DFT results

Within transition-state theory on ωB97M-V//r²SCAN+rVV10, the reaction N-H* + HfCl4 → N-HfCl3* + HCl at a full inhibitor layer of benzoic acid (bound by PhCOOH + NH2* → C7H5O2* + NH3; 4.3 per nm²), less one molecule per cell, on a-Si3N4 with 4.3 NH2/nm² and 4.3 NH/nm² (surface cell area 1.16 nm², p = 10 Pa) (remark: not checked against measurements; its edge-sharing tetrahedra may be unusually reactive; one patch of a glass that a learned potential made; the slab has a lower form; with estimated vibrations) is found to have an Arrhenius activation energy at 250 °C, relative to the adsorbed state of 1.48 eV, a log10 of the first-order rate constant for reaction of the adsorbed species, in s⁻¹, at 250 °C of -3.5, a log10 of the backward rate constant (s⁻¹) at 250 °C of 10.8 and a log10 of the fraction of impinging molecules that react at 250 °C of -14.0.

The reaction OH* + toluidine → C7H8N* + H2O (toluidine = p-toluidine) on a-SiO2 (4.1 OH/nm²) (surface cell area 1.45 nm², p = 10 Pa) was studied in transition-state theory on r²SCAN+rVV10 (remark: this method missed its lab check on sticking probabilities; one patch of a glass that a learned potential made; the slab has a lower form), where its Arrhenius activation energy at 250 °C, relative to the adsorbed state equals 1.62 eV, its log10(A / s⁻¹) for the reaction from the adsorbed state at 250 °C equals 12.2, its log10 of the first-order rate constant for reaction of the adsorbed species, in s⁻¹, at 250 °C equals -3.4, its log10 of the backward rate constant (s⁻¹) at 250 °C equals 2.2 and its log10 of the fraction of impinging molecules that react at 250 °C equals -11.9.

The reaction [C4H12NSi]* + Mo(cht)(CO)3 → [C4H12NSi]Mo(cht)(CO)2* + CO (Mo(cht)(CO)3 = tricarbonyl(cycloheptatriene)molybdenum) at a full inhibitor layer of bis(dimethylamino)dimethylsilane (bound by SiMe2(NMe2)2 + H* → SiC4H12N* + C2H7N; 1.8 per nm²) on amorphous Al2O3 with 7.2 OH per nm² (1.11 nm² cell, gas at 10 Pa) was studied in transition-state theory on optB88-vdW//r²SCAN+rVV10 (remark: not checked against measurements; a spectator ligand has slipped on or left its metal; an unconfirmed saddle; one patch of a glass that a learned potential made; the slab has a lower form; with estimated vibrations), where its Arrhenius activation energy at 250 °C, relative to the adsorbed state equals 1.79 eV, its log10 of the first-order rate constant for reaction of the adsorbed species, in s⁻¹, at 250 °C equals -5.4, its log10 of the backward rate constant (s⁻¹) at 250 °C equals 10.2 and its log10 of the fraction of impinging molecules that react at 250 °C equals -16.2.

The reaction [C2H5O]* + MoCl5 → Cl* + [C2H5O]MoCl4 at a full inhibitor layer of ethanol (bound by EtOH + OH* → C2H5O* + H2O; 5.6 per nm²) on Cu2O(100) slab with 5.6 bridge-bonded OH per nm² (native Cu oxide model) (surface cell area 1.43 nm², p = 10 Pa) was studied in transition-state theory on HSE06-D3(BJ)//r²SCAN+rVV10 (remark: not checked against measurements; from a constrained structure, not a true saddle; its electronic state is in doubt; the adsorbed precursor is ionized, so this holds only at about one per cell; with estimated vibrations), where its Arrhenius activation energy at 400 °C, relative to the adsorbed state equals 0.53 eV and its log10 of the first-order rate constant for reaction of the adsorbed species, in s⁻¹, at 400 °C equals 9.2.

Within transition-state theory on optB88-vdW//r²SCAN+rVV10, the reaction [C5H9O2]* + HfCl4 → Cl* + [C5H9O2]HfCl3* at a full inhibitor layer of pivalic acid (bound by tBuCOOH → C5H9O2* + ½ H2; 3.4 per nm²) on clean (111) facet of Cu (surface cell area 1.48 nm², p = 10 Pa) (remark: not checked against measurements; from a constrained structure, not a true saddle; the top may be a constrained point on the way into the layer; with estimated vibrations) is found to have an Arrhenius activation energy at 250 °C, relative to the adsorbed state of 0.76 eV, a log10 of the first-order rate constant for reaction of the adsorbed species, in s⁻¹, at 250 °C of 6.3 and a log10 of the gross forward rate per site in s⁻¹ at 250 °C, not corrected for the reverse reaction of -2.7.

The reaction [C4H9O3P]H* + Ru(EtCp)2 → [C4H9O3P]Ru(EtCp)* + EtCpH (Ru(EtCp)2 = bis(ethylcyclopentadienyl)ruthenium) at a full inhibitor layer of butylphosphonic acid (bound by BuPO3H2 → PC4H10O3* + ½ H2; 5.6 per nm²), less one molecule per cell, on bare TiN(100) surface (surface cell area 1.78 nm², p = 10 Pa) was studied in transition-state theory on r²SCAN+rVV10 (remark: not checked against measurements; from a constrained structure, not a true saddle; with estimated vibrations), where its Arrhenius activation energy at 250 °C, relative to the adsorbed state equals 6.60 eV, its log10(A / s⁻¹) for the reaction from the adsorbed state at 250 °C equals 13.5, its log10 of the first-order rate constant for reaction of the adsorbed species, in s⁻¹, at 250 °C equals -50.1 and its log10 of the fraction of impinging molecules that react at 250 °C equals -63.4.

The reaction [C4H4S]* + Mo(CO)6 → [C4H4S]Mo(CO)5* + CO at a full inhibitor layer of thiophene (bound by thiophene → C4H4S*; 2.7 per nm²) on bare W(110) (1.48 nm² cell, gas at 10 Pa) was studied in transition-state theory on rev-vdW-DF2//r²SCAN+rVV10 (remark: not checked against measurements; from a constrained structure, not a true saddle; the top may be a constrained point on the way into the layer; with estimated vibrations), where its Arrhenius activation energy at 250 °C, relative to the adsorbed state equals 0.71 eV, its log10 of the first-order rate constant for reaction of the adsorbed species, in s⁻¹, at 250 °C equals 3.5 and its log10 of the fraction of impinging molecules that react at 250 °C equals -9.3.

Within transition-state theory on rev-vdW-DF2//r²SCAN+rVV10, the reaction N-H* + SiMe3(NMe2) → N-SiMe3* + HNMe2 (SiMe3(NMe2) = (dimethylamino)trimethylsilane) on aminated m-HfO2(001) with 3.8 bridging NH2/nm² and 3.8 bridging OH/nm² (surface cell area 1.06 nm², p = 10 Pa) (remark: this method missed its lab check on sticking probabilities; a lower path may exist; the slab has a lower form) is found to have an Arrhenius activation energy at 250 °C, relative to the adsorbed state of 1.50 eV, a log10 of the first-order rate constant for reaction of the adsorbed species, in s⁻¹, at 250 °C of -3.6, a log10 of the backward rate constant (s⁻¹) at 250 °C of -3.5 and a log10 of the fraction of impinging molecules that react at 250 °C of -16.3.

Within transition-state theory on optB88-vdW//r²SCAN+rVV10, the reaction Ru(tmm)(CO)3 → Ru(tmm)(CO)2* + CO* (Ru(tmm)(CO)3 = tricarbonyl(trimethylenemethane)ruthenium) at a full inhibitor layer of (dimethylamino)trimethylsilane (bound by SiMe3(NMe2) → SiC5H14N* + ½ H2; 2.0 per nm²) on clean (0001) facet of Co (surface cell area 1.47 nm², p = 10 Pa) (remark: not checked against measurements; from a constrained structure, not a true saddle; the inhibitors move aside, over an unknown barrier; the top may be a constrained point on the way into the layer; with estimated vibrations) is found to have an Arrhenius activation energy at 250 °C, relative to the adsorbed state of 0.36 eV, a log10 of the first-order rate constant for reaction of the adsorbed species, in s⁻¹, at 250 °C of 8.2, a log10 of the backward rate constant (s⁻¹) at 250 °C of -2.9 and a log10 of the fraction of impinging molecules that react at 250 °C of -2.2.

Within transition-state theory on r²SCAN+rVV10, the reaction Ru(tmm)(CO)3 → Ru(tmm)(CO)2* + CO* (Ru(tmm)(CO)3 = tricarbonyl(trimethylenemethane)ruthenium) at a full inhibitor layer of benzenethiol (bound by PhSH → C6H5* + S* + ½ H2; 1.9 per nm²) on clean (0001) facet of Ru (surface cell area 1.57 nm², p = 10 Pa) (remark: not checked against measurements; from a constrained structure, not a true saddle; the inhibitors move aside, over an unknown barrier; the top may be a constrained point on the way into the layer; with estimated vibrations) is found to have an Arrhenius activation energy at 250 °C, relative to the adsorbed state of 1.19 eV, a log10(A / s⁻¹) for the reaction from the adsorbed state at 250 °C of 12.8, a log10 of the first-order rate constant for reaction of the adsorbed species, in s⁻¹, at 250 °C of 1.3, a log10 of the backward rate constant (s⁻¹) at 250 °C of -5.2 and a log10 of the fraction of impinging molecules that react at 250 °C of -11.2.

The reaction C2H3O2* + H2O → AcOH + OH* at a full inhibitor layer of acetic acid (bound by AcOH + OH* → C2H3O2* + H2O; 4.5 per nm²) on hydroxylated monoclinic ZrO2(-111), with 4.5 bridging OH per nm² (1.33 nm² cell, gas at 10 Pa) was studied in transition-state theory on ωB97M-V//r²SCAN+rVV10 (remark: r2SCAN+rVV10 missed its lab check on layers' densities and losses; a higher saddle may lie on the way; the saddle may be that of another motion), where its Arrhenius activation energy at 250 °C, relative to the adsorbed state equals 1.44 eV, its log10 of the first-order rate constant for reaction of the adsorbed species, in s⁻¹, at 250 °C equals -1.1, its log10 of the backward rate constant (s⁻¹) at 250 °C equals 11.7 and its log10 of the fraction of impinging molecules that react at 250 °C equals -9.6.

Within transition-state theory on optB88-vdW//r²SCAN+rVV10, the reaction [C8H17S]* + Mo(CO)6 → [C8H17S]Mo(CO)5* + CO at a full inhibitor layer of 1-octanethiol (bound by OctSH → C8H17S* + ½ H2; 5.9 per nm²) on clean (110) facet of Mo (surface cell area 1.54 nm², p = 10 Pa) (remark: not checked against measurements; a higher saddle may lie on the way; from a constrained structure, not a true saddle; the top may be a constrained point on the way into the layer; with estimated vibrations) is found to have an Arrhenius activation energy at 250 °C, relative to the adsorbed state of 3.84 eV, a log10 of the first-order rate constant for reaction of the adsorbed species, in s⁻¹, at 250 °C of -28.0 and a log10 of the fraction of impinging molecules that react at 250 °C of -40.8.